First-principles data

* bare Ru(0001) versus methylated amorphous SiO$_2$ (SiOCH model) with 2.8 Si-CH$_3$ per nm² and 1.4 OH per nm², initial uptake of tricarbonyl(1,3-cyclohexadiene)ruthenium after the inhibitor 3-hexyne (100 Pa; a full layer wherever it stays), precursor partial pressure 10 Pa: transition-state theory on optB88-vdW//r2SCAN+rVV10 (no better than guessing on published processes) (remark: r2SCAN+rVV10 missed its lab check on sticking probabilities; first steps on ideal surfaces, not a film's selectivity; one patch of a glass that a learned potential made; the limits are for a further step that takes 1 s or no time; the slab may have a lower form; this approach missed its lab check on selectivity; uptake on Ru(0001) is rough) lower limit of log10 of the uptake-rate ratio Ru(0001)/SiOCH at 150 °C -9.3, lower limit of log10 of the uptake-rate ratio Ru(0001)/SiOCH at 250 °C -7.8, lower limit of log10 of the uptake-rate ratio Ru(0001)/SiOCH at 350 °C -7.8, log10(uptake rate on Ru(0001) / uptake rate on SiOCH) at 150 °C, upper limit -7.7, log10(uptake rate on Ru(0001) / uptake rate on SiOCH) at 250 °C, upper limit -5.9, log10(uptake rate on Ru(0001) / uptake rate on SiOCH) at 350 °C, upper limit -5.3